Calculated properties

At the HSE06 level, oxygen vacancy near the a-La2O3/a-HfO2 interface (2.3 Å from interface 1 in a-La2O3, coordinated by 4 La) (remark: one site in one model; this method missed its lab check) shows an isotropic HFCC (139La) of the atom with the largest spin population, charge state -1 of 71.6 MHz.